crystal  symmetry  method  volume [Å³ per atom]
monoclinic Cr₆Pt  C2/m  r²SCAN  15